Within r2SCAN with semicore states, the 99 O atoms in amorphous indium gallium zinc oxide with an atomic ratio of In:Ga:Zn = 2:1:1 (melt-quench model no. 8, without defects) (remark: such values missed their lab check; a learned potential made the glass) is found to have an average absolute nuclear quadrupole coupling constant C_Q of ¹⁷O across all sites of 3.18 MHz, an average magnitude of C_Q(¹⁷O) for the 31 O atoms bonded to 3 metals of 4.61 MHz and an average magnitude of C_Q(¹⁷O) for the 66 O atoms bonded to 4 metals of 2.51 MHz.
Within r2SCAN with semicore states, the 78 O atoms in amorphous oxide of In and Zn in the atomic ratio 1:5 (melt-quench model no. 4, without defects) (remark: such values missed their lab check; a learned potential made the glass) is found to have an average absolute nuclear quadrupole coupling constant C_Q of ¹⁷O across all sites of 2.46 MHz, an average magnitude of C_Q(¹⁷O) for the 4 O atoms bonded to 3 metals of 3.94 MHz and an average magnitude of C_Q(¹⁷O) for the 72 O atoms bonded to 4 metals of 2.40 MHz.
Within r2SCAN with semicore states, the 102 O atoms in amorphous oxide of In and Zn in the atomic ratio 5:1 (melt-quench model no. 4, without defects) (remark: such values missed their lab check; a learned potential made the glass) is found to have an average absolute nuclear quadrupole coupling constant C_Q of ¹⁷O across all sites of 3.01 MHz, an average magnitude of C_Q(¹⁷O) for the 26 O atoms bonded to 3 metals of 4.48 MHz and an average magnitude of C_Q(¹⁷O) for the 74 O atoms bonded to 4 metals of 2.50 MHz.